First-principles data

At the r2SCAN+rVV10 level, In-doped wurtzite GaN with In on 8.33% of cation sites ((0001) film, +2% biaxial strain, one Ga₄₄In₄N₄₈ SQS) shows a ρ of 6.074 g/cm³, an effective polar-mode frequency perpendicular to the c-axis of 516 cm-1 and an effective polar phonon frequency along c of 505 cm-1.
According to r2SCAN+rVV10, wurtzite GaN doped with Ge (12.5% of cation sites), charge-compensated by cation vacancies (4.17% of cation sites) (fully relaxed Ga₄₀Ge₆N₄₈ supercell, one special quasi-random structure) has a ρ of 5.995 g/cm³, an effective polar-mode frequency perpendicular to the c-axis of 544 cm-1 and an effective polar phonon frequency along c of 520 cm-1.